formula, space group, functional, remark, net spin moment [μB per atom]
lithium copper oxide (LiCuO), #139, HSE06, -, 0.00
CaMgGeO4, Pnma, r2SCAN, -, 0.00
NiMnSb2O6, C2/c, r2SCAN+U, -, 0.50
intermetallic TaGa2, #63, r2SCAN, -, 0.00
barium phosphide (Ba3P4), #43, r2SCAN+rVV10, -, 0.00
SrCa2(PO4)2, #166, HSE06, -, 0.00
zinc tungsten nitride (Zn3WN4), #31, r2SCAN+rVV10, -, 0.00
intermetallic Th3Ga4, #71, r2SCAN, the magnetic order is undecided, 0.14
intermetallic La3Ga3Al, #12, r2SCAN+rVV10, -, 0.13
BaGa2SiSe6, P1, r2SCAN+rVV10, -, 0.00
EuEr2S4, Pnma, r2SCAN, 4f moments left out; the magnetic order is undecided, 0.00
CdGa4Sb4Se, Cm, r2SCAN, -, 0.00
actinium lead carbide (Ac3PbC), #221, r2SCAN, -, 0.00
calcium wolframate (CaWO4), #88, r2SCAN+U, -, 0.00
6H hexagonal perovskite Ba3SrTa2O9, -, r2SCAN, -, 0.00
indium gallium telluride (InGaTe3), #9, PBEsol, -, 0.00
rubidium mercury tin sulfide (Rb2Hg3Sn2S8), #14, r2SCAN+rVV10, -, 0.00
KNaLaNbO5, #129, r2SCAN, -, 0.00
lithium triniobate (LiNb3O8), #14, r2SCAN, -, 0.00
PbSb2O6-type SrSb2O6, P-31m, HSE06, -, 0.00
intermetallic PrAuCd, #189, r2SCAN, 4f moments left out, 0.00
cesium chloride (CsCl3), #62, HSE06, -, 0.00
intermetallic TiPt2, #71, r2SCAN, -, 0.00
intermetallic Zr3Co2In3, #189, r2SCAN, -, 0.00